Simulation summary

crystal; space group; theory; calculated band gap [eV]
SrSiP2; I-42d; HSE; 1.96
CaZrPbO5; P-1; HSE; 3.01